Simulation summary

Q: What does r2SCAN+rVV10 give for the reaction O-H* + TiF4 → O-TiF3* + HF (first ligand exchange) on hydroxylated (001) surface of anatase TiO2, bearing 4.7 terminal OH groups per square nanometre (1.28 nm² cell)?
A: The d(Ti-O) of the new bond, product is 1.87 Å.